DFT results

(311)-oriented SiO$_{2}$ surface (Pn$\bar{3}$m) by DFT (r2SCAN) (remark: may be polar) -> surface energy σ 1.44 J/m2; vs lab value: SiO2 (amorphous): mean surface energy 0.26 J/m² (296 K, total surface energy (enthalpy), heat of solution)
CrO$_{2}$(110) grown on AcH$_{2}$(110) by r2SCAN+rVV10 -> separation work 2.95 J/m2, d$_{min}$ (film–substrate) 2.28 Å, work function difference (CrO$_{2}$ minus AcH$_{2}$) 4.33 eV
rock-salt TiC by DFT (r2SCAN) -> density 4.91 g/cm^3, ΔE vs. competing phases -48 meV/atom, cohesive energy (E$_{coh}$) 7.13 eV/atom, electronic DOS g(E$_{F}$) 0.12 per eV per atom; vs lab value: density 4.92 g/cm³ (298 K), cohesive energy 7.3 eV per atom (rock salt)
SiO$_{2}$(100) (P4$_{1}$2$_{1}$2)/SrAs(10$\bar{1}$0) stack by r2SCAN+rVV10 with HSE06 band edges -> valence-band edge of SiO$_{2}$ above that of SrAs -4.20 eV, conduction-band edge of SiO$_{2}$ above that of SrAs 2.78 eV
Ga$_{0.3125}$In$_{0.6875}$As/In$_{0.3125}$Al$_{0.6875}$As$_{0.875}$Sb$_{0.125}$ heterojunction, coherently strained to (001)-oriented In$_{0.3125}$Al$_{0.6875}$As$_{0.875}$Sb$_{0.125}$ by HSE06+SOC -> conduction-band edge of In0.3125Al0.6875As0.875Sb0.125 above that of Ga0.3125In0.6875As 0.869 eV, valence-band edge of Ga0.3125In0.6875As above that of In0.3125Al0.6875As0.875Sb0.125 0.225 eV, theoretical bandgap of Ga0.3125In0.6875As 0.485 eV, theoretical bandgap of In$_{0.3125}$Al$_{0.6875}$As$_{0.875}$Sb$_{0.125}$ 1.58 eV
MgVO$_{2}$ (magnesium vanadium oxide) (I4$_{1}$/amd) by DFT (r2SCAN) -> density 4.63 g/cm^3, ΔE vs. competing phases 32 meV/atom, cohesive energy (E$_{coh}$) 5.60 eV/atom
Co(0001) deposited on Y$_{2}$O$_{3}$(110) by r2SCAN+rVV10 -> separation between the metal and substrate slabs 2.03 Å
Sc(0001) deposited on K-terminated KMgF$_{3}$(001) by r2SCAN+rVV10 -> separation between the metal and substrate slabs 2.77 Å
I4/mmm NbPd3(101) on P42/mnm GeO2(100) by r2SCAN+rVV10 with HSE06 band edges (remark: this method failed a lab check: a barrier's change between two metals on one substrate) -> electron barrier height 0.200 eV, hole barrier height 3.55 eV
Na on GaP(110) by DFT (r2SCAN) -> specific interfacial energy -0.139 J/m2
P42/mnm SnO2(101) on P212121 BaGeO3(001) by r2SCAN+rVV10 -> separation work 1.37 J/m2, d$_{min}$ (film–substrate) 2.13 Å, interface dipole 2.83 eV
CaF$_{2}$(111)/GaAs(111)B stack, lattice match 2 by r2SCAN+rVV10 with HSE06 band edges -> valence-band edge of CaF$_{2}$ above that of GaAs -5.11 eV, conduction-band edge of CaF$_{2}$ above that of GaAs 3.07 eV
LiTh$_{2}$B$_{3}$N$_{6}$ (C2/c) by DFT (PBEsol) -> magnetic moment per atom 0.00 μB per atom
Ba$_{5}$As$_{3}$Br (P6$_{3}$/mcm) by r2SCAN+rVV10 -> magnetic moment per atom 0.00 μB per atom
Pt(111) deposited on MgWO$_{4}$(010) by r2SCAN+rVV10 (remark: this method failed a lab check: a work of adhesion's change between two substrates) -> ideal work of separation (W$_{sep}$) 0.720 J/m2, metal–substrate work of adhesion W$_{a}$ (not exceeding 2σ_metal) 0.723 J/m2, θ$_{c}$ 131 degrees
InN(10$\bar{1}$0)/ScAlN$_{2}$(100) [wurtzite (11-20)] stack by r2SCAN+rVV10 with HSE06 band edges -> valence-band edge of InN above that of ScAlN$_{2}$ 0.505 eV, conduction-band edge of InN above that of ScAlN$_{2}$ -3.02 eV
TiAlN$_{2}$(001) [rock salt (100)] grown on Mo$_{2}$B(211) by r2SCAN+rVV10 -> separation work 3.37 J/m2, d$_{min}$ (film–substrate) 2.15 Å, work function difference (TiAlN$_{2}$ minus Mo$_{2}$B) -3.18 eV
TmIn$_{3}$(110) on top of cubic ZnS(110) by r2SCAN+rVV10 with HSE06 band edges (remark: this method failed a lab check: a barrier's change between two metals on one substrate; 4f levels left out) -> electron barrier height 1.21 eV, hole barrier height 2.19 eV
SrO(100)/tetragonal ZrO$_{2}$(100) stack, lattice match 3 by r2SCAN+rVV10 with HSE06 band edges -> valence-band edge of SrO above that of ZrO$_{2}$ 0.174 eV, conduction-band edge of SrO above that of ZrO$_{2}$ -0.744 eV
CuCl (110)/LaCrO3 (001) interface by r2SCAN+rVV10 -> separation work 1.23 J/m2, d$_{min}$ (film–substrate) 1.84 Å, interface dipole 0.444 eV
LaCoSi (lanthanum cobalt silicide) (P4/nmm) by DFT (r2SCAN) -> magnetic moment per atom 0.00 μB per atom
PbI$_{2}$(0001)/Ca$_{2}$AsI(0001) stack by r2SCAN+rVV10 with HSE06 band edges -> valence-band edge of PbI$_{2}$ above that of Ca$_{2}$AsI -1.31 eV, conduction-band edge of PbI$_{2}$ above that of Ca$_{2}$AsI -1.22 eV
OsSb$_{2}$(010)/ZnSiN$_{2}$(100) stack by r2SCAN+rVV10 with HSE06 band edges -> valence-band edge of OsSb$_{2}$ above that of ZnSiN$_{2}$ 1.88 eV, conduction-band edge of OsSb$_{2}$ above that of ZnSiN$_{2}$ -2.11 eV
NaCl(100)/YCuS$_{2}$(100) stack by r2SCAN+rVV10 with HSE06 band edges -> valence-band edge of NaCl above that of YCuS$_{2}$ -2.75 eV, conduction-band edge of NaCl above that of YCuS$_{2}$ 1.28 eV